Compound  Space group  System  Method  Remark  Result  experimental value
RbCdSbBr3Cl3  P1  -1.6% uniaxial strain along [100]  DFT-HSE06  -  computed band gap 3.9 eV  -
Ba-Mg-Pd-Zn compound BaMgPd2Zn2  P-3m1  -  DFT-PBEsol  -  volume 21 Å³/atom  -
Ga7P4As2Sb  R3m  -  AK13  -  mean electron mass 0.24 m_e  -
strontium titanium oxide SrTiO3  R-3  -1.5% biaxial strain in the (10-10) plane  DFT-PBEsol  -  lowest optical phonon at the zone centre (negative if imaginary) 139.5 cm⁻¹; mean electronic relative permittivity 4.716; long-wavelength refractive index (mean over directions) 2.172  unstrained SrTiO3 (Pm-3m): refractive index 2.409 (single crystal, at 589 nm, Verneuil boule); unstrained SrTiO3 (perovskite, Pm-3m): electronic permittivity 5.2
Ga3BP4  R3m  -  DFT-PBEsol  without LO-TO splitting  top optical phonon 717 cm-1  -
francium cesium rubidium hydride Fr2Cs3RbH6  Cm  -  r²SCAN+D3(BJ)-ATM+SOC  doubtful  mean electron mass 0.45 m_e  -
CdMgGe2P4  I-4  -  PET-MAD-S 1.6 (machine-learned potential)  without LO-TO splitting  top optical phonon 374 cm-1  -
Na2ThAs2  P-3m1  +1.2% biaxial strain in the (11-20) plane  DFT-HSE06  -  computed smallest direct gap 2.103 eV; energy relative to the unstrained cell 2.076 meV/atom; mean in-plane stress, positive in tension 1.033 GPa  -
LaPdZnPb2  I-4m2  -  optB88-vdW  -  volume 26 Å³/atom  -
Ag-Cu-Sn compound AgCu2Sn  I-4m2  on the lattice of AgCu2Al  DFT-r2SCAN  -  density of states within about 0.2 eV of the Fermi level 0.221 states/eV per atom; mean Fermi velocity 11.27 10⁵ m/s; Drude plasma energy (mean over directions) 8.072 eV; Drude plasma energy (in the basal plane) 8.093 eV; Drude plasma energy (along c) 8.031 eV; resistivity times mean free path, ρλ (mean over directions) 9.851 10⁻¹⁶ Ω m²  -
VAu  Pmma  -  optPBE-vdW  -  volume 16 Å³/atom  -
magnesium cadmium mercury telluride MgCd2HgTe4  P-42m  at 1 GPa  DFT-r2SCAN  without LO-TO splitting  top optical phonon 256 cm-1  -
silver mercury gallium telluride AgHg2GaTe4  I-42m  -  DFT-PBEsol  -  elastic constant C44 22.16 GPa; Poisson's ratio (Hill average) 0.344; longitudinal speed of sound in a polycrystal 3.067 km/s; transverse speed of sound in a polycrystal 1.494 km/s; elastic Debye temperature 157.3 K  -
tetragonal scheelite VBiO4  I41/a  +2% uniaxial strain along [001], other dimensions held  r²SCAN+D3(BJ)  -  lowest optical phonon at the zone centre (negative if imaginary) 45.30 cm⁻¹; mean electronic relative permittivity 6.392; long-wavelength refractive index (mean over directions) 2.528; birefringence (extraordinary less ordinary index) -0.206  unstrained VBiO4 (phase not stated): refractive index 2.45 (single crystal, at 670 nm, mean refractive index)
calcium zinc vanadium oxide CaZnVO4  Imma  -  DFT-PBEsol  -  Poisson's ratio (Hill average) 0.310; longitudinal speed of sound in a polycrystal 5.894 km/s; transverse speed of sound in a polycrystal 3.093 km/s; elastic Debye temperature 450.1 K  -
nickel gold silicide NiAu2Si  I4/mmm  -  DFT-r2SCAN  -  density 13.60 g/cm³; mean distance to the nearest neighbour 2.738 Å; lattice constant a 3.919 Å; lattice constant c 7.648 Å; mean distance from the Au site to its 12 nearest neighbours 2.749 Å  -
potassium silver iridium chloride K2AgIrCl6  P-3m1  -0.5% uniaxial strain along [1-100]  DFT (LDA)  -  volume 25 Å³/atom  -
AlInBAs3  Pmn21  -  optPBE-vdW  -  volume 22 Å³/atom  -
YScAlN3  P3m1  +2% uniaxial strain along [0001]  PET-OMat-S (machine-learned potential)  -  energy relative to the unstrained cell 5.322 meV/atom; uniaxial stress, positive in tension 7.406 GPa  -
scandium bismuth vanadium oxide ScBiV2O8  I-4m2  -  DFT-PBEsol  -  bulk modulus 136 GPa  -
InBP2  Pmc21  -  PET-OMAD-S (machine-learned potential)  without LO-TO splitting  top optical phonon 704 cm-1  -
AgK2SbO4  I-4  +2% biaxial strain in the (001) plane  r²SCAN+SOC  -  energy relative to the unstrained cell 3.475 meV/atom; mean in-plane stress, positive in tension 1.558 GPa  -
FeNiP  P-62m  +3.6% shear strain between [11-20] and [0001]  MS0  -  net moment 0.6 μB/atom  -
calcium silver gold phosphide Ca4Ag3AuP4  Imm2  -  DFT-r2SCAN  -  density 5.347 g/cm³; mean distance to the nearest neighbour 2.700 Å; lattice constant a 4.308 Å; lattice constant b 15.56 Å; lattice constant c 7.454 Å; mean distance from Au to its 3 nearest neighbours 2.481 Å  -
strontium iron cobalt silicide SrFeCoSi2  I-4m2  +2.25% biaxial strain in the (001) plane, other dimensions held  DFT-PBEsol  without LO-TO splitting  top optical phonon 395 cm-1  -
Nb-Co-Pd compound Nb2Co3Pd  C2  -  PBEsol+SOC  doubtful: the cell and its end members may not have kept one structure  energy of mixing from NbPd2 and NbCo2 in the Immm structure 65.89 meV/atom  -
cesium copper fluoride Cs3CuF6  P-1  at 6 GPa  DFT-r2SCAN  -  net moment 0.2 μB/atom  -
V-Ru-Zn compound VRu2Zn  P4/mmm  -  DFT-PBEsol  -  volume 13 Å³/atom  -
tin silicide SnSi2  I41/amd  +0.8% biaxial strain in the (110) plane  GFN1-xTB (tight binding)  -  volume 25 Å³/atom  -
Pd-In-Sn-Bi compound Pd3InSnBi  R3  on the lattice of Au3InSnBi  DFT (LDA)  -  density of states within about 0.2 eV of the Fermi level 0.426 states/eV per atom  -
Pb4SSe2Te  R3m  -  DFT-PBEsol  -  volume 29 Å³/atom  -
manganese zinc cobalt selenide MnZn2CoSe4  P-42m  +1.5% uniaxial strain along [001], other dimensions held  DFT-r2SCAN  -  largest spin moment on one atom 4.295 μB; energy relative to the unstrained cell 0.909 meV/atom; uniaxial stress, positive in tension 0.831 GPa  -